Computed values

compound	space group	system	functional	remark	result
ScSi	Cmcm	0.2 at.% excess Sc	RPBE + transition-state theory with r2SCAN vibrations	the same calculation in r2SCAN missed its lab check on diffusion in compounds; a lower path may exist	Arrhenius activation energy at 300 °C of the net-transport (not tracer) diffusivity of Sc (along b) 3.46 eV; log10 of the net-transport (not tracer) diffusivity of Sc in cm²/s at 100 °C (along b) -48.8; log10 of the net-transport (not tracer) diffusivity of Sc in cm²/s at 300 °C (along b) -32.4; log10 of the net-transport (not tracer) diffusivity of Sc in cm²/s at 400 °C (along b) -27.9
cubic ScAl	Pm-3m	off-stoichiometric, +0.2 at.% Sc	PBEsol + transition-state theory with r2SCAN vibrations	the same calculation in r2SCAN missed its lab check on diffusion in compounds; a lower path may exist	Arrhenius activation energy at 300 °C of the net-transport (not tracer) diffusivity of Sc 2.54 eV; log10 of the net-transport (not tracer) diffusivity of Sc in cm²/s at 100 °C -35.5; log10 of the net-transport (not tracer) diffusivity of Sc in cm²/s at 300 °C -24.3; log10 of the net-transport (not tracer) diffusivity of Sc in cm²/s at 400 °C -20.8